Within HSEsol, EuHgPb [P63mc] is found to have a degree of spin polarisation around EF of 35.12 % and a highest spin magnetic moment among all atomic sites of 6.988 μ_B.
A neutral Sr vacancy (5-fold site) in Sr3OsO6 [P-1] (30-atom cell) was studied in HSE, where its degree of spin polarisation around EF equals 95.31 %, its total spin moment ms of the cell equals 4 μ_B and its highest spin magnetic moment among all atomic sites equals 0.964 μ_B.
Within r2SCAN+rVV10, Mn substituting for V in HfTi3VN5 [R3m] (1 in 4) is found to have a degree of spin polarisation around EF of 16.21 % and a highest spin magnetic moment among all atomic sites of 3.925 μ_B.
Within DFT-LDA, a (110) slab of IrNi4 [I4/m] (11.9 Å thick film) (remark: doubtful: the smearing may have much effect on the result) is found to have a degree of spin polarisation around EF of -1.33 % and a highest spin magnetic moment among all atomic sites of 0.058 μ_B.
CaFe2BiO6 [R3] was studied in r²SCAN (remark: doubtful), where its degree of spin polarisation around EF equals 26.02 %.
Cu substituting for Fe (site 2 of 3) in Fe3Pt4Ni [Pmma] (1 in 12) was studied in r²SCAN, where its degree of spin polarisation around EF equals -47.57 %, its total spin moment ms of the cell equals 45.49 μ_B and its highest spin magnetic moment among all atomic sites equals 3.412 μ_B.
A neutral Sb vacancy (next to 1 Co and 3 Fe) in Ti2FeCoSb2 [R3m] (24-atom cell) was studied in r²SCAN (remark: doubtful), where its degree of spin polarisation around EF equals -46.06 %, its total spin moment ms of the cell equals 3.017 μ_B and its highest spin magnetic moment among all atomic sites equals 2.388 μ_B.
Within GGA-PBEsol, a (100) slab of PtNi4Cu4 [I4/mmm] (3.8 Å thick film) (remark: doubtful) is found to have a degree of spin polarisation around EF of -53.47 %.